| Crystal | Symmetry | System | Theory | Remark | Result |
|---|---|---|---|---|---|
| Ge₃F₈ | P2₁/c, No. 14 | O on the F site (OF), Wyckoff 4e, x = 0.02, y = 0.56, z = 0.36 | r2SCAN+rVV10 with HSE06 band edges | - | N_unpaired (q = +1) 0.00; N_unpaired (q = 0) 1; N_unpaired (q = -1) 0.00 |
| V₂ZrCaO₈ | I-4m2, No. 119 | La on the Ca site (La_Ca) | r2SCAN with HSE06 band edges | further charges may be stable | N_unpaired (q = +1) 0.00; N_unpaired (q = 0) 1 |